DFT results

crystal; system; theory; remark; dissociation energy at 0 K [eV]
gas-phase reaction SeO(OH)2⁻ (weakly bound complex) → SeO(OH)⁻ + OH; -; ωB97M-V//ωB97X-D3(BJ); not checked against measurements; 3.21
gas-phase dissociation WO2(OMe)⁻ → WO2 + OCH3⁻; -; ωB97M-V//ωB97X-D3(BJ); "not checked against measurements; spin-contaminated"; 5.49
gas-phase dissociation HfI(NMe2)3⁺ → HfI(NMe2)2 + NMe2⁺; -; ωB97M-V//ωB97X-D3(BJ); "not checked against measurements; a ground state's spin is unsure; the ion is taken intact, though it has a lower isomer"; 5.58
the gas-phase dissociation InMe2(Me-amd)⁺ → InMe(Me-amd)⁺ + CH3; Me-amd: N,N'-dimethylacetamidinato; ωB97M-V//ωB97X-D3(BJ); not checked against measurements; 1.04
gas-phase fragmentation of the CoOCl2⁻ anion to CoOCl⁻ and atomic chlorine; -; ωB97M-V//ωB97X-D3(BJ); "not checked against measurements; unsure, as CCSD(T) disagrees; the double hybrid and the other functionals disagree"; 3.37
reaction SeHF⁺(g) → SeF(g) + H⁺(g); -; ωB97M-V//ωB97X-D3(BJ); not checked against measurements; 6.66
the gas-phase dissociation NiCl2(PH3)⁻ → NiCl2⁻ + PH3; -; ωB97M-V//ωB97X-D3(BJ); not checked against measurements; 0.34
the gas-phase dissociation MoCpH⁻ → MoCp⁻ + H; -; ωB97M-V//ωB97X-D3(BJ); not checked against measurements; 3.02
the gas-phase dissociation AsH2(NCO)⁻ → AsH(NCO) + H⁻; -; ωB97M-V//ωB97X-D3(BJ); not checked against measurements; 2.83
the gas-phase dissociation SnH2(PH3)⁺ → SnH2 + PH3⁺; -; ωB97M-V//ωB97X-D3(BJ); not checked against measurements; 2.93
fragmentation of gaseous TaOF⁺ to TaF⁺ and a neutral O atom; -; ωB97M-V//ωB97X-D3(BJ); not checked against measurements; 7.19
gas-phase dissociation S(OH)(OEt)⁻ (rearranged) → S(OEt)⁻ + OH; -; ωB97M-V//ωB97X-D3(BJ); not checked against measurements; 2.63
fragmentation of gaseous AsHBr⁺ to AsH⁺ and a neutral Br atom; -; ωB97M-V//ωB97X-D3(BJ); not checked against measurements; 3.24
gas-phase dissociation SeMe(CF3)⁻ (in loosely held pieces) → SeMe + CF3⁻; -; ωB97M-V//ωB97X-D3(BJ); not checked against measurements; 1.15
the gas-phase dissociation FeCpEt(CO)⁺ → FeCp(CO) + C2H5⁺; -; ωB97M-V//ωB97X-D3(BJ); not checked against measurements; 3.02
gas-phase dissociation ZrF4(py)⁺ (in loosely held pieces) → ZrF4⁺ + pyridine; py: pyridine; ωB97M-V//ωB97X-D3(BJ); not checked against measurements; 4.93
reaction SnCl3I⁺(g) → SnCl2I(g) + Cl⁺(g); -; ωB97M-V//ωB97X-D3(BJ); not checked against measurements; 6.64
gas-phase dissociation IrCp(C2H4)⁺ → IrCp⁺ + C2H4; -; ωB97M-V//ωB97X-D3(BJ); not checked against measurements; 2.44
the gas-phase dissociation RhOI2⁺ (rearranged) → RhOI⁺ + I; -; ωB97M-V//ωB97X-D3(BJ); "not checked against measurements; unsure, as CCSD(T) disagrees; includes a large, rough spin-orbit shift; a ground state's spin is unsure"; 1.64
gas-phase reaction AlH2(NH3)⁻ (weakly bound complex) → AlH2⁻ + NH3; -; ωB97M-V//ωB97X-D3(BJ); not checked against measurements; 0.24
gas-phase dissociation ZnH(OMe)⁻ → ZnH + OCH3⁻; -; ωB97M-V//ωB97X-D3(BJ); "not checked against measurements; the ion is at best metastable"; 2.08
fragmentation of gaseous ReO2Br⁺ to ReO2⁺ and a neutral Br atom; -; ωB97M-V//ωB97X-D3(BJ); "not checked against measurements; a ground state's spin is unsure"; 3.66
SnO⁻ + OH dissociation channel of gas-phase SnO(OH)⁻; -; ωB97M-V//ωB97X-D3(BJ); not checked against measurements; 4.08
O⁻ + HfI2 dissociation channel of isolated HfOI2⁻; -; ωB97M-V//ωB97X-D3(BJ); "not checked against measurements; spin-contaminated"; 8.12
gas-phase dissociation Rh(acac)⁺ → Rh + acac⁺ (rearranged); acac: acetylacetonato; ωB97M-V//ωB97X-D3(BJ); "not checked against measurements; a ground state's spin is unsure; an atom's spin-orbit lowering may be too small"; 4.76
BH2(CO)⁺ → BH2⁺ + CO (gas phase); -; ωB97M-V//ωB97X-D3(BJ); not checked against measurements; 1.85
the gas-phase dissociation CuCp(C2Me2)⁺ → Cu(C2Me2) + Cp⁺; C2Me2: 2-butyne; ωB97M-V//ωB97X-D3(BJ); not checked against measurements; 4.96
gas-phase dissociation (SiMe2OMe)2O⁺ (rearranged) → CH3OSi(CH3)OSi(CH3)2OCH3 + CH3⁺; parent molecule: 1,3-dimethoxytetramethyldisiloxane; ωB97M-V//ωB97X-D3(BJ); not checked against measurements; 5.36
fragmentation of gaseous TaF2Cl3⁺ to TaF2Cl2⁺ and a neutral Cl atom; -; ωB97M-V//ωB97X-D3(BJ); not checked against measurements; 0.67
the gas-phase dissociation RuBr2(CO)4⁻ (in loosely held pieces) → RuBr(CO)4⁻ + Br; -; ωB97M-V//ωB97X-D3(BJ); not checked against measurements; 1.68
gas-phase dissociation SiMe2I2⁺ (rearranged) → SiMeI2⁺ + CH3; -; ωB97M-V//ωB97X-D3(BJ); not checked against measurements; 1.94
the gas-phase dissociation Ir(acac)(chd)⁺ → Ir(acac) + chd⁺; acac: acetylacetonato, chd: 1,3-cyclohexadiene; ωB97M-V//ωB97X-D3(BJ); not checked against measurements; 5.34